1. one nitrogen atom introduced into the amorphous Ta36Si14N50 structure, in one cell, at the highest saddle of the easiest endless path, with nearby atoms Ta 1.89, Ta 1.99, Ta 2.23 Å away, without zero-point energy: RPBE on rescaled r2SCAN geometries (remark: not checked against measurements; the glass itself settled at a site, which makes this unsure; a saddle's energy may be too low, if the glass itself settled; exchange with the host's own atoms wasn't searched, and may be easier; for H in metallic glasses such barriers are mostly above the measured ones; a learned potential made the glass) activation energy for diffusion 2.78 eV